a mean-field microkinetic model on r²SCAN+rVV10//rev-vdW-DF2 (worse than guessing on published processes) run on thermal ALD of CoSi2 on Co/Si-terminated CoSi2(110) from Co(acac)2, then SiH2Cl2, doses: 10 Pa for 2 s then 100 Pa for 10 s, with 5 s purges, acac: acetylacetonate (remark: this model missed its lab check; the model has no sink for the precursor's carbon, so any that stays limits growth; some by-products' volatility is assumed; the precursor may be bound too weakly, as this method favours another spin; saturation is unsure, as dense layers rebuild the surface; no growth of CoSi2, with solid C favoured; that may be false, as this functional puts deposition too far uphill; not yet steady) finished: net Co growth per cycle at 400 °C = 0.0085 atoms/nm², net Si growth per cycle at 400 °C = 0.017 atoms/nm²
a mean-field microkinetic model on rev-vdW-DF2 (worse than guessing on published processes) run on three-step thermal ALD of CoSi on Co/Si-terminated CoSi(100) (cobaltocene pulse, then SiHCl3, then H2), doses: 10 Pa for 2 s then 100 Pa for 10 s then 100 Pa for 10 s, with 5 s purges (remark: this model missed its lab check; growth from the precursor alone may be false; the model has no sink for the precursor's carbon, so any that stays limits growth; some by-products' volatility is assumed; no growth of CoSi; that may be false, as this functional puts deposition too far uphill; not yet steady) finished: net Co growth per cycle at 100 °C = 0.00 atoms/nm², net Si growth per cycle at 100 °C = 0.028 atoms/nm²
a mean-field microkinetic model on optB88-vdW//rev-vdW-DF2 (worse than guessing on published processes) run on thermal ALD of CoAl on Al/Co-terminated CoAl(110) from CoCp(CO)2, then AlH3(N(CH3)3), doses: 10 Pa for 2 s then 100 Pa for 10 s, with 5 s purges (remark: this model missed its lab check; the model has no sink for the precursor's carbon, so any that stays limits growth; the cycles deposit an excess of the co-reactant's metal, with solid Al2O3 favoured; the co-reactant alone keeps depositing its own metal) finished: net Co growth per cycle at 100 °C = 0.0072 atoms/nm²